With r²SCAN+SOC, we obtain for HfNbInC (P-3m1) a ΔH_f of -0.70 eV/atom.

Calculations on CoPtNiSi3 (R3m) with optB88-vdW (remark: doubtful: it includes the strain energy of another functional's geometry) yield a ΔH_f of -0.29 eV/atom.

With GW (G0W0@r²SCAN), we obtain for Ba2ZrGeO6 (Fm-3m) a theoretical lowest direct band-gap energy E_dir of 5.820 eV.

Calculations on Ca2VO4 (I4/mmm) with TPSS yield a magnetization M of 0.12 μ_B/atom.

Calculations on Ti5Pt3 (Cmmm) with PET-MAD-S 1.6 (machine-learned potential) yield a ΔH_f of -0.75 eV/atom.

Calculations on HfNiSi4 (R-3m) with DFT-PBEsol yield a softest optical mode frequency at q = 0 (negative if unstable) of 115.2 cm^-1, an e-ph resistivity at room temperature (I ∥ ab) of 41.67 μΩ cm, a c-axis electron-phonon resistivity at room temperature of 23.66 μΩ cm, an electron-phonon coupling parameter of 0.375 and an electron mean free path λ (300 K) of 6.622 nm.

Calculations on Al6PAs3Sb2 (P-4m2) with DFT-PBEsol yield a softest optical mode frequency at q = 0 (negative if unstable) of 51.52 cm^-1.

Calculations on BeTe (P42/mnm) (+1% uniaxial strain along [110]) with AM05 yield a theoretical lowest direct band-gap energy E_dir of 2.215 eV. As measured, unstrained BeTe (zinc blende, F-43m) has a smallest direct gap of 4.1 eV (300 K, optical reflection).

With r²SCAN+D4, we obtain for In4As2PSb (I-4) (biaxial ε_∥ = +1%, (001) plane) a total energy per atom referenced to zero strain of 1.377 meV atom⁻¹ and a direction-averaged in-plane stress σ_ip (positive for tension) of 0.751 GPa.

Calculations on α-cristobalite SiO2 (P41212) (+3% uniaxial deformation along [001]) with DFT-PBEsol yield a total energy per atom referenced to zero strain of 1.732 meV atom⁻¹ and a stress along the uniaxial loading direction (positive for tension) of 1.237 GPa.

With HSE12s, we obtain for ScCu2Ga4 (R-3m) a theoretical energy band gap of 0.00 eV.

With r²SCAN+D3(BJ)+SOC, we obtain for HgCd2SSe2 (P3m1) an average volume per atom of 27.3 Å³/atom.